Simulation summary

crystal; space group; system; experiment; functional; remark; result
Na2ThF6; P321; (10-10) surface, 15.6 Å film; -; DFT-PBEsol; -; E_surf 0.3 J/m2
AsS2; -; neutral S vacancy (next to 1 S) in a sheet, 30-atom cell; -; DFT-PBEsol; -; "calculated width of the largest electronic gap close to E_F 1.581 eV; calculated highest occupied to lowest unoccupied eigenvalue gap 1.581 eV"
Pb3Zr2TiO9 (lead zirconium titanium oxide); Amm2, #38; neutral lead monovacancy (V_Pb) (site 2 of 2), 30-atom cell, from the pure elements; -; DFT-r2SCAN; -; formation energy E_f 5.0 eV
Hf4Co2Ni2Si5Ge3; Cm; -; -; DFT-PBEsol; -; cell volume per atom 14 Å3/atom
fcc cobalt; -; -; band gap 0 eV (A1, metallic, no gap); HISS; -; calculated band gap 0.0 eV
nickel metavanadate; Amm2, #38; substitutional nitrogen on the oxygen site (N_O) (2-fold site), 16.7% N; -; DFT-HSE06; doubtful; calculated width of the largest electronic gap close to E_F 1.409 eV
δ′-niobium nitride; -; substitutional copper on the niobium site (Cu_Nb), 1 in 18; -; PET-OMat-S (machine-learned potential); -; substitution energy E_sub 2.9 eV
LaNi4Si2 (lanthanum nickel silicide); I4/mcm, #140; (101) slab, 7.7 Å film; -; DFT-r2SCAN; -; mean density of states in a window of roughly ±0.2 eV centred on E_F 0.692 states/eV per atom
HfMo2CrN4; Pm; neutral Cr-on-Hf antisite (site 2 of 2), 32-atom cell; -; DFT-r2SCAN; -; "mean density of states in a window of roughly ±0.4 eV centred on E_F 0.279 states/eV per atom; spin polarization ratio near the Fermi energy -2.17 %; total spin magnetic moment of the cell 0.638 Bohr magnetons; maximum spin magnetic moment on a single atom 2.433 Bohr magnetons"
Bi2Sb2STe5; P2/m; -; -; GW (G0W0@r²SCAN); -; calculated E_g (direct) 0.391 eV
La2IrRhP2O2; P-4m2; Mo substituting for Rh, 1 in 4; -; DFT-PBEsol; -; substitution energy E_sub -0.4 eV
Ba2VO4 (barium vanadium oxide); I4/mmm, #139; -; -; vdW-DF-cx; -; "mean density of states in a window of roughly ±0.2 eV centred on E_F 0.558 states/eV per atom; spin polarization ratio near the Fermi energy 85.51 %; maximum spin magnetic moment on a single atom 0.709 Bohr magnetons"
MgSc2Hf; R-3m; (10-10) surface, 5.5 Å film; -; r²SCAN+SOC; -; work function Φ 3.5 eV
tetragonal yttrium niobate; I41/a, #88; substitutional tellurium on the niobium site (Te_Nb), 25% Te; undoped YNbO4 (C2/c): band gap 4.1 eV; evGW@r²SCAN; doubtful: a reported test of magnetic order or of stability may not show what is said of it; "calculated width of the largest electronic gap close to E_F 2.246 eV; calculated highest occupied to lowest unoccupied eigenvalue gap 2.216 eV"
SnTe3 (tin telluride); P4/nmm, #129; (110) slab, 9.3 Å film; -; DFT-HSE06; doubtful: it includes the strain energy of another functional's geometry; E_surf 0.1 J/m2
PdAl4Si (palladium aluminum silicide); I41/amd, #141; -; -; PET-MAD-S 1.6 (machine-learned potential); without LO-TO splitting; maximum zone-center phonon frequency (no LO-TO splitting) 372 cm⁻¹
W2VReS8; Imm2; -; -; r²SCAN+D3(BJ); -; enthalpy of formation -1.0 eV per atom
La2Cu2Ga intermetallic; P4/mbm, #127; (101) slab, 7.0 Å film; -; r²SCAN+D4; -; E_surf 1.1 J/m2
CaAu2Si2 (calcium gold silicide); -; (100) surface slab, about 11 Å thick, with Ag for the outermost Au; -; DFT-r2SCAN; -; work function Φ 4.3 eV
TiNbRu3Al intermetallic; Amm2, #38; -; -; r²SCAN-L; -; calculated band gap 0.0 eV
mercuric iodide; -; neutral mercury monovacancy (V_Hg) in a sheet, 24-atom cell; -; DFT-r2SCAN; doubtful; VBM depth below vacuum 6.4 eV
Mg2Zr2Zn; I4/mmm; -; -; DFT-r2SCAN; -; cell volume per atom 21 Å3/atom
MgScZr2 intermetallic; P4mm, #99; (110) slab, 6.7 Å film; -; DFT-r2SCAN; -; E_surf 1.4 J/m2
GdBiO4; P21/c; (001) surface, 3.9 Å film; -; DFT-HSE06; -; calculated band gap 1.7 eV